Calculated properties

RhLa₄Se₃ (Cmmm); r2SCAN+rVV10; 450 nm reflectance 34 %; 550 nm reflectance 25 %; 633 nm reflectance 28 %; 650 nm reflectance 29 %
Nb₅O₉ (P-1); r²SCAN; formation enthalpy -2.64 eV/atom